DFT results

monoclinic tantalum titanium phosphide Ta3TiP4 (space group C2)
functional: PET-OMat-S (machine-learned potential)
v_t (polycrystal): 3.335 km s⁻¹
Debye temperature from elastic wave velocities: 440.3 K

cubic ordered V3Te0.5Se0.5 (space group Pm-3)
functional: PET-OMat-S (machine-learned potential)
v_t (polycrystal): 3.174 km s⁻¹
Debye temperature from elastic wave velocities: 436.8 K

Ga2Al2Te5Se (space group P1)
functional: PET-OMat-S (machine-learned potential)
v_t (polycrystal): 1.657 km s⁻¹
Debye temperature from elastic wave velocities: 172.5 K

trigonal CoPdNi4 intermetallic (space group P3m1)
functional: DFT (PBEsol)
v_t (polycrystal): 3.203 km s⁻¹
Debye temperature from elastic wave velocities: 475.7 K

monoclinic In2Al2GaBP6 (space group Cm)
functional: PET-MAD-S 1.6+D3(BJ) (machine-learned potential)
v_t (polycrystal): 3.524 km s⁻¹
Debye temperature from elastic wave velocities: 429.2 K

orthorhombic CdNa2BrCl3 (space group Amm2)
functional: PET-OMAD-S (machine-learned potential)
v_t (polycrystal): 1.705 km s⁻¹
Debye temperature from elastic wave velocities: 191.6 K

triclinic lanthanum platinum gold germanide La2PtAuGe4 (space group P-1)
functional: PET-MAD-S 1.6 (machine-learned potential)
v_t (polycrystal): 1.710 km s⁻¹
Debye temperature from elastic wave velocities: 205.1 K

triclinic Hg2Cu4Si2S4TeSe3 (space group P1)
functional: PET-OMat-S (machine-learned potential)
v_t (polycrystal): 2.079 km s⁻¹
Debye temperature from elastic wave velocities: 247.6 K

orthorhombic Al3Cu3Ni3NbTi2 (space group Imm2)
functional: MACE-MPA-0 (machine-learned potential)
v_t (polycrystal): 2.963 km s⁻¹
Debye temperature from elastic wave velocities: 417.0 K

monoclinic Bi2La8As3PTe2 (space group C2/m)
functional: hybrid DFT (HSE06)
v_t (polycrystal): 2.380 km s⁻¹
Debye temperature from elastic wave velocities: 248.3 K

Sc2Nb2Fe2Si3Ge (space group Cm)
functional: MACE-MPA-0 (machine-learned potential)
v_t (polycrystal): 3.515 km s⁻¹
Debye temperature from elastic wave velocities: 468.7 K

orthorhombic strontium europium silver silicide SrEu2Ag6Si6 (space group Fmmm)
functional: MACE-MPA-0 (machine-learned potential)
v_t (polycrystal): 2.370 km s⁻¹
Debye temperature from elastic wave velocities: 288.8 K

tetragonal PtRh3Ni2Al6 intermetallic (space group I4mm)
functional: SevenNet-0 (machine-learned potential)
v_t (polycrystal): 1.592 km s⁻¹
Debye temperature from elastic wave velocities: 227.6 K

tetragonal Hf2CrIr intermetallic (space group P4/mmm)
functional: hybrid DFT (HSE06)
v_t (polycrystal): 2.461 km s⁻¹
Debye temperature from elastic wave velocities: 315.9 K

monoclinic Sr4CuAg3Zn2 intermetallic (space group Cm)
functional: MACE-MPA-0 (machine-learned potential)
v_t (polycrystal): 1.552 km s⁻¹
Debye temperature from elastic wave velocities: 170.3 K

SnGe2SiTe2S6 (space group P1)
functional: MACE-MPA-0+D3(BJ) (machine-learned potential)
v_t (polycrystal): 1.943 km s⁻¹
Debye temperature from elastic wave velocities: 216.7 K

Al6B2N2As5P (space group P1)
functional: PET-OMat-S (machine-learned potential)
v_t (polycrystal): 3.725 km s⁻¹
Debye temperature from elastic wave velocities: 476.4 K

cubic strontium lead oxide Sr3PbO4 (space group Pm-3m)
functional: WC
v_t (polycrystal): 2.991 km s⁻¹
Debye temperature from elastic wave velocities: 384.2 K

monoclinic Bi4HgZnSr2Ba2 (space group Cm)
functional: PET-OMat-S+D3(BJ) (machine-learned potential)
v_t (polycrystal): 1.451 km s⁻¹
Debye temperature from elastic wave velocities: 146.7 K

triclinic ordered Ta1.5Nb1.5B4 (space group P-1)
functional: PET-MAD-S 1.6 (machine-learned potential)
v_t (polycrystal): 4.326 km s⁻¹
Debye temperature from elastic wave velocities: 649.3 K

triclinic bismuth yttrium indium oxide Bi4Y3InO12 (space group P1)
functional: MACE-MPA-0 (machine-learned potential)
v_t (polycrystal): 2.319 km s⁻¹
Debye temperature from elastic wave velocities: 308.0 K

Li2SrAsH (space group Cmcm)
functional: SG4
v_t (polycrystal): 2.958 km s⁻¹
Debye temperature from elastic wave velocities: 379.7 K

monoclinic Al2Ag2SSe3 (space group C2)
functional: DFT (PBEsol)
v_t (polycrystal): 1.917 km s⁻¹
Debye temperature from elastic wave velocities: 225.2 K

triclinic Pt6Ag3AuCu4 intermetallic (space group P1)
functional: PET-OMAD-S (machine-learned potential)
v_t (polycrystal): 1.694 km s⁻¹
Debye temperature from elastic wave velocities: 233.8 K